Crystal & Symmetry & Case & Method & Remark & Result \\
\hline
H$_{2}$O + Sc(OH)$_{2}$(NHScF(OH)(H$_{2}$O))(H$_{2}$O) → Sc(OH)$_{2}$(NH$_{2}$)(H$_{2}$O) + ScF(OH)$_{2}$(H$_{2}$O) in aqueous solution & - & undissociated molecules at 1 mol/L in pure water, no explicit solvent & PBE0-D3(BJ)/SMD//B3LYP-D4 & checked against only a few measurements & Gibbs free energy of reaction at 25 °C -41.5 kJ/mol \\
C & Fd-3m & lattice vacancy adjacent to substitutional Si, net spin 1 μB at charge -1 and 0 μB at charge -2 & DD-r2SCAN & such values missed their lab check & vertical emission energy for radiative capture of an electron by the defect in charge state -1 3.14 eV; E$_{opt}$ (vertical), electron photoionization to the conduction band from charge -2 3.31 eV; vertical emission energy for radiative capture of a hole by the defect in charge state -2 2.28 eV; vertical photoionization energy for hole emission from charge state -1 2.45 eV \\
β-Si$_{3}$N$_{4}$(0001) with NH$_{2}$ and NH coverages of 6.0 and 6.0 nm⁻² & - & band of the bend of NH bonded to two Si (2 modes per cell) at the reacting site before the step N-H* + B2H6 → N-B2H5* + H2, 1.5 nm² cell & DFT (PBEsol) & such values missed their lab check in r2SCAN+rVV10 & harmonic freq. (intensity-weighted avg.) 1183 cm-1 \\
pristine GaAs(110) & - & O atom (bonded to Ru) of intact adsorbed RuO4, coverage 0.74 per nm² & r2SCAN on r2SCAN+rVV10 geometries & partly dissociated, with a bond stretched by over 18%; a bond of the surface opens & net Bader charge of the oxygen atom in the ground state -0.55 e \\
gaseous B(SiH3)Cl2 & - & name: dichloro(silyl)borane & binary-encounter-Bethe (BEB) theory on Hartree-Fock orbitals with an ωB97M-V threshold & this method missed its lab check & maximum total EI cross section 11.9 Å² \\
α-Al$_{2}$O$_{3}$ & - & interstitial H atom adjacent to a Hf atom occupying an Al lattice site, in its lowest form at each charge & DD-r2SCAN & the pair may not be bound; not checked against measurements & P$_{min}$ (q = +2, E$_{F}$ at VBM), lowest principal value of the elastic dipole tensor P$_{ij}$ (P > 0 for expansion) 14.8 eV; second-largest principal value of the elastic dipole tensor P$_{ij}$ at q = +2 with the Fermi level at the valence band edge (positive sign for expansion) 22.3 eV; largest principal elastic dipole component, q = +2, Fermi level referenced to and set at the VBM (positive sign for lattice dilation) 44.8 eV \\
diffusion of the Ni vacancy in bulk Pnma NiSi & - & - & DFT (PBEsol) & the same calculation in r2SCAN missed its lab check & barrier to migration 2.02 eV \\
amorphous GaZnO_x (Ga/Zn = 1/5) & - & O atom (bonded to 4 Zn at 1.91 to 1.99 Å), defect-free, quenched sample 5 & r2SCAN meta-GGA & such values missed their lab check; a learned potential made the glass & nuclear quadrupole coupling constant C_Q of ¹⁷O -2.56 MHz; asymmetry η$_{Q}$ of the quadrupole coupling tensor 0.82 \\
wurtzite AlN & P6$_{3}$mc & Sb atom occupying a N lattice site, charge +1, spin 1/2, about C3v symmetry, nucleus: Sb with 4 Al at 2.39 to 2.55 Å, part of the defect and with the most spin & r2SCAN on HSE06 geometries & the isotropic part lacks core polarization; in a test radical the isotropic part was over 25% off the all-electron value & isotropic HFCC a$_{iso}$ of antimony-121 14.8 MHz; axial component (A∥ − A$_{iso}$)/2 of the antimony-121 hyperfine tensor 435 MHz \\
the transition state of the gas-phase silylation WO2Cl2 + Si2Cl6 → WO2(SiCl3)Cl + SiCl4 & - & singlet path & ωB97X-D3(BJ) & - & r(W–Cl) for the bond being broken 2.48 Å; MBO of the breaking W–Cl bond 0.59; breaking-bond distance r(Si–Si) 2.64 Å; Mayer bond order of the breaking Si-Si bond 0.59; length of the developing tungsten–silicon bond 2.82 Å; Mayer's bond order for the nascent tungsten-silicon bond 0.28 \\
rhombohedral LaAlO3 & R-3c & Mn migration by the interstitial mechanism, path: the lowest for long-range travel, charge +2 & r2SCAN meta-GGA & not checked against measurements & activation barrier for hopping 2.59 eV \\
wurtzite GaN & P63mc & Mn on Ga's site next to S on N's site, charge 0, spin 5/2, about Cs symmetry, nucleus: Ga with 4 N at 1.91 to 1.97 Å, 3.3 Å from the atom with the most spin & HSE06 hybrid DFT & - & ⁶⁹Ga quadrupole coupling constant -13.0 MHz; asymmetry of the EFG tensor 0.19; net spin within the atom's Voronoi cell 0.008 electrons; PAW-sphere s spin population of the atom 0.002 electrons; p-orbital spin population in the atom's PAW sphere 0.004 electrons; integrated d spin density inside the atomic PAW sphere 0.002 electrons \\
monoclinic ZrO$_{2}$ & P2$_{1}$/c & La atom occupying a Zr lattice site adjacent to a F atom occupying an O lattice site, charge +1, spin 1/2, on the O site with 3 Zr at a mean 2.09 Å, about C1 symmetry, nucleus: O with 1 O at 2.10 Å and 4 Zr at 2.22 to 2.47 Å, 2.1 Å from the atom with the most spin & PBEsol on HSE06 geometries & a lower, rearranged state exists & isotropic hyperfine parameter a for ¹⁷O -50.0 MHz; ¹⁷O anisotropic HFCC A$_{aniso}$ (A∥ = A$_{iso}$ + 2A_aniso) -62.1 MHz; electric quadrupole interaction constant eQV_zz/h of O-17 -5.80 MHz; net spin within the atom's Voronoi cell 0.399 electrons \\
amorphous Ga-Zn oxide (Ga:Zn = 1:1) & - & Zn atom (bonded to 4 O at 1.97 to 1.98 Å), defect-free, quenched sample 5 & HSE06 on r2SCAN geometries & such values missed their lab check; a learned potential made the glass & ⁶⁷Zn NQCC (C_Q) 6.8 MHz \\
zinc-blende AlAs & F-43m & vacancy of Al next to interstitial H, in its lowest form at each charge & r2SCAN meta-GGA & the spin is unsure; not checked against measurements & relaxation volume ΔV$_{rel}$ of the 0 charge state -1.3 Å3; rate of change of formation energy with (001) in-plane biaxial tensile strain at charge 0 6 meV/%; strain derivative of the defect formation energy for uniaxial stress along [110] (tensile strain positive), charge state 0, minimum over defect orientations -12 meV/%; dE_f/dε for uniaxial stress ∥ [110] (ε > 0 in tension, q = 0, max. over orientations) 18 meV/% \\
monoclinic HfO$_{2}$ & - & Y atom occupying a Hf lattice site adjacent to a Mg atom occupying a Hf lattice site, charge 0, spin 1/2, about C1 symmetry, nucleus: O with 1 O at 1.32 Å, 1 Hf at 2.26 Å and 1 Y at 2.39 Å, 1.32 Å from the atom with the most spin & r2SCAN on HSE06 geometries & the sign means little, as η is near 1 & electric quadrupole interaction constant eQV_zz/h of O-17 -14.9 MHz \\